Computed values

Li3SbO4 (lithium orthoantimonate) in P2/c, carbon on the oxygen site, site 4g at 0.28 0.4 0.51; r2SCAN with HSE06 band edges (remark: further charges may be stable); E(0/-) - E_VBM 3.05 eV; E_CBM - E(0/-) 2.09 eV; E(-/2-) - E_VBM 4.25 eV; E_CBM - E(-/2-) 0.89 eV
Hf3Cu4Si4 (hafnium copper silicide) in Immm, (001) surface plane, Hf-terminated, with 2 Cu beneath; DFT (r2SCAN); electron work function 3.89 eV